Calculations on gaseous As2H4 (name: diarsane) with ωB97M-V//ωB97X-D3(BJ) yield a As 4p share of the extra electron's orbital in the relaxed anion of 93 %, a share of the extra electron's orbital in the relaxed anion that lies outside the free atoms' occupied shells of 5 % and a root-mean-square radius of the extra electron's orbital in the relaxed anion of 2.8 Å.
Calculations on gaseous As(tBu)Cl2 (name: (tert-butyl)dichloroarsine) with ωB97M-V//ωB97X-D3(BJ) yield a As 4p share of the extra electron's orbital in the relaxed anion of 72 %, a Cl 3p share of the extra electron's orbital in the relaxed anion of 22 % and a root-mean-square radius of the extra electron's orbital in the relaxed anion of 1.9 Å.
With ωB97M-V//ωB97X-D3(BJ), we obtain for gaseous AsHF2 (name: difluoroarsine) a As 4p share of the extra electron's orbital in the relaxed anion of 84 %, a F 2p share of the extra electron's orbital in the relaxed anion of 14 % and a root-mean-square radius of the extra electron's orbital in the relaxed anion of 1.6 Å.
Calculations on gaseous AsH2(OiPr) (name: isopropoxyarsine) with ωB97M-V//ωB97X-D3(BJ) (remark: the ion is at best metastable) yield a As 4p share of the extra electron's orbital in the relaxed anion of 68 %, a O 2p share of the extra electron's orbital in the relaxed anion of 18 %, a share of the extra electron's orbital in the relaxed anion that lies outside the free atoms' occupied shells of 7 % and a root-mean-square radius of the extra electron's orbital in the relaxed anion of 2.2 Å.
With ωB97M-V//ωB97X-D3(BJ), we obtain for gaseous As(CF3)3 (name: tris(trifluoromethyl)arsine) a As 4p share of the extra electron's orbital in the relaxed anion of 48 %, a C 2p share of the extra electron's orbital in the relaxed anion of 15 %, a C 2s share of the extra electron's orbital in the relaxed anion of 15 %, a F 2p share of the extra electron's orbital in the relaxed anion of 10 %, a As 4s share of the extra electron's orbital in the relaxed anion of 4 % and a share of the extra electron's orbital in the relaxed anion that lies outside the free atoms' occupied shells of 7 %.
Calculations on gaseous AsH2Br (name: bromoarsine) with ωB97M-V//ωB97X-D3(BJ) yield a As 4p share of the extra electron's orbital in the relaxed anion of 67 %, a Br 4p share of the extra electron's orbital in the relaxed anion of 29 % and a root-mean-square radius of the extra electron's orbital in the relaxed anion of 2.2 Å.
With ωB97M-V//ωB97X-D3(BJ), we obtain for gaseous AsEt2 (name: diethylarsenic) a As 4p share of the extra electron's orbital in the relaxed anion of 91 % and a root-mean-square radius of the extra electron's orbital in the relaxed anion of 1.9 Å.